We ran revTPSS on Ni₃GaGeSi₄ (P3m1) and found that its crystallographic density Dx is 5.90 g/cm³ and its density of states at the Fermi level is 0.26 per eV per atom.

We ran r2SCAN meta-GGA on LiCu3MgSi2S7 (Cc) and found that its magnetization M is 0.00 μB/atom.

We ran DFT-LDA on BaCa₇N₄ (P2₁/m) and found that its cell volume per atom is 22.4 A^3/atom.

We ran r2SCAN meta-GGA on FePt₂Cd (P4/mmm) and found that its E_f is -0.38 eV per atom.

We ran r2SCAN meta-GGA on LiZnGeO2(BO3) (Pbam) and found that its cell volume per atom is 8.9 A^3/atom.

We ran r2SCAN+U on CuV2O5 (P-1) and found that its largest site-resolved magnetic moment is 0.71 μB, its saturation magnetization is 0.13 T and its energy gain of the FM state over the most stable alternative spin configuration is 2 meV per magnetic atom.

We ran DFT (PBEsol) on BaLaScRuSiO₃ (P4/nmm) and found that its crystallographic density Dx is 6.37 g/cm³, its ΔE vs. competing phases is 2 meV/atom and its density of states at the Fermi level is 0.23 per eV per atom.

When BiAsTe₃ (C2/m) is calculated with r2SCAN+rVV10, the cell volume per atom is 32.0 A^3/atom.

When GdBi₁₇As₆Te₁₈ (P1) is calculated with HSE06 hybrid DFT, the theoretical bandgap energy is 0.56 eV.

We ran r2SCAN meta-GGA on the (010) surface of Zn2Be3Si5N10 (Pc) and found that its surface energy per unit area is 2.40 J m⁻².

When Bi₂OTeS (P4/nmm) is calculated with r2SCAN+D4, the E_f is -0.63 eV per atom.

When rutile CrO₂ (face: (0 0 1)) is calculated with r2SCAN, with faces that a learned potential relaxed and DFT didn't, the nanoparticle formation energy ΔEf at a size of 5 nm, using slab models relaxed only with a machine-learned interatomic potential is -2.098 eV per atom.

When WSi₂O₇ (P4₂2₁2) is calculated with r2SCAN meta-GGA (remark: with most of the surface rearranged), the elongation of the Wulff shape is 1, the Wulff shape flatness is 2.59, the surface area fraction of the dominant form on the equilibrium crystal shape is 46 %, the mean specific surface energy of the Wulff polyhedron is 0.99 J m⁻², the nanoparticle formation energy (size 5 nm) is -2.561 eV per atom and the Wulff crystal sphericity is 0.81.

When the (101̄4) surface of β-BBO (BaB₂O₄) is calculated with r2SCAN+rVV10, the surface energy per unit area is 0.57 J m⁻².

We ran r2SCAN meta-GGA on V₁₃S₂₄ (P3̄1m) (remark: the magnetic order is undecided) and found that its magnetization M is 0.46 μB/atom.

We ran HSE06 hybrid DFT on ilmenite-type MgSnO3 (R-3) and found that its electron Fermi-surface complexity factor calculated with the HSE06 hybrid functional is 1, its effective mass m* of electrons along the axis of smallest mass from the HSE06 hybrid functional is 0.32 m₀, its HSE06 electron effective mass along the heaviest direction is 0.34 m₀, its assured Nv*K* for electrons (HSE06) is 1, its assured electron DOS mass mde calculated with the HSE06 hybrid functional is 0.32 m₀ and its minimum vertical separation between the two lowest conduction bands near the CBM (HSE06, up to 5 eV) is 3.38 eV.